DFT results

According to transition-state theory on optB88-vdW//r2SCAN+rVV10, the reaction OH* + PhCOOH → C7H5O2* + H2O (PhCOOH = benzoic acid) on methylated a-SiO2 representing SiOCH, with surface densities of 2.8 nm⁻² for Si-CH3 and 1.4 nm⁻² for OH (lateral cell area 1.45 nm², under 10 Pa of gas) (remark: r2SCAN+rVV10 missed its lab check on sticking probabilities; one patch of a glass that a learned potential made; the slab may have a lower form) has an Arrhenius activation energy Ea with the adsorbed state as initial state, T = 250 °C of 1.08 eV, a log10 of the surface reaction rate constant relative to the adsorbed state, k in s⁻¹, T = 250 °C of 2.0, a log10(k_−1/s⁻¹) for the reverse step at 250 °C of 3.5 and a log10 of the reactive sticking probability at 250 °C of -6.8.